DFT results

- Cl-decorated V_O near the interface of amorphous Al2O3 on ZnO(11-20), d_int = 0.5 Å (in a-Al2O3, from interface #1): r²SCAN (remark: one site in one model; shallow levels aren't counted) stable charge across the gap of ZnO 1 e